Task: estimate the DFT (PBE) result for W3MoN4 (Pmm2) (+1.6% (100) biaxial strain).
Answer: longest distance from W to its first shell of neighbours 2.251 Å and strain normal to the (100) plane -0.978 %

Task: estimate the DFT (PBEsol) result for VW3 (Cmmm) (+1% biaxial strain in the (001) plane).
Answer: longest distance from W to its first shell of neighbours 3.154 Å and strain normal to the (001) plane -0.945 %